First-principles data

wurtzite MgSe / PBEsol / lowest optical phonon at the zone centre (negative if imaginary): 53.81 cm⁻¹ / mean lattice thermal conductivity at 300 K: 16.89 W/(m K) / lattice thermal conductivity across the c axis at 300 K: 16.01 W/(m K) / lattice thermal conductivity along the c axis at 300 K: 18.66 W/(m K) / mean lattice thermal conductivity at 300 K with a single isotope of each element: 18.05 W/(m K)
MgHgS₂ (#115), under biaxial strain of +1% in the (001) plane / PBEsol / energy relative to the unstrained cell: 0.640 meV/atom / mean in-plane stress, positive in tension: 0.450 GPa